Computed values

* Ge4Se3S (P-1), holes: r2SCAN with spin–orbit coupling (remark: The undoped crystal's own electrons and holes change the coefficient by 10 μV/K or more up to 10¹⁸ per cm³ at 900 K, and the second set's often at heavier doping and lower temperature too. Those values hang on the gap, and on giving electrons and holes the same relaxation time. r2SCAN usually makes a gap too narrow. HSE06 gives these bands a gap of 1.43 eV) highest power factor normalised by the relaxation time at 300 K with a Seebeck coefficient of magnitude no less than 100 microvolts per K 11 ×10¹⁰ W/(m K² s)